DFT results

1. BaGa<sub>5</sub>, (10-10) surface slab, thickness ~8 Å, Pt replacing the outermost Ga atoms: PBEsol calculated E<sub>gap</sub> 0.00 eV
2. RbTl<sub>4</sub>AgO<sub>2</sub>S (P4/mmm): PBEsol calculated E<sub>gap</sub> 0.00 eV
3. orthorhombic Ag<sub>3</sub>Sn, (100) surface plane, slab thickness = 4.8 Å: LDA calculated E<sub>gap</sub> 0.00 eV; vs experiment: bulk Ag3Sn (Pmmn): band gap 0 eV (a metal, no gap)
4. Na<sub>2</sub>CrF<sub>4</sub> (P2<sub>1</sub>/c), (010) surface plane, slab thickness = 14.0 Å: HSE06 calculated E<sub>gap</sub> 3.24 eV
5. VPd2Au2 (I4/mmm), (110) surface, 5.9 Å film: HSE06 calculated E<sub>gap</sub> 0.00 eV
6. Pt<sub>5</sub>Ge (C2/m), (110) surface plane, slab thickness = 8.9 Å: HSE06 calculated E<sub>gap</sub> 0.00 eV
7. Nb<sub>3</sub>W<sub>3</sub>Mo<sub>2</sub> (Immm), (100) surface plane, slab thickness = 9.0 Å: optPBE-vdW calculated E<sub>gap</sub> 0.00 eV
8. Nb7Mo (I4/mmm), (100) surface, 4.6 Å film: PBEsol calculated E<sub>gap</sub> 0.00 eV
9. MnAu<sub>8</sub>Cu<sub>2</sub>, (110) surface slab, thickness ≈ 8 Å, indices referred to the ordered cell, Pd substituted for the outermost Au: HSE06 calculated E<sub>gap</sub> 0.00 eV
10. Co<sub>4</sub>PtNi (P6/mmm), (11-20) surface plane, slab thickness = 6.0 Å: HSE06 calculated E<sub>gap</sub> 0.00 eV
11. MgCd2Se2Te (P3m1), (11-20) surface, 6.6 Å film: HSEsol calculated E<sub>gap</sub> 2.53 eV
12. Rb<sub>2</sub>KOCl (Cmcm), (100) surface plane, slab thickness = 4.1 Å: HSE06 calculated E<sub>gap</sub> 1.76 eV
13. Sr<sub>3</sub>MnN<sub>3</sub> (P6<sub>3</sub>/m), (0001) surface plane, slab thickness = 5.2 Å: r2SCAN calculated E<sub>gap</sub> 0.00 eV
14. Bi2S2Te (R-3m): r2SCAN+rVV10 calculated E<sub>gap</sub> 1.37 eV
15. Cs<sub>2</sub>TlMnCl<sub>6</sub> (Fm-3m), (110) surface plane, slab thickness = 7.5 Å: HSE06 calculated E<sub>gap</sub> 1.52 eV
16. Sn<sub>3</sub>TeSe<sub>8</sub> (R-3m), two-dimensional structure, thickness 1 layer: r2SCAN+D3(BJ) calculated E<sub>gap</sub> 0.58 eV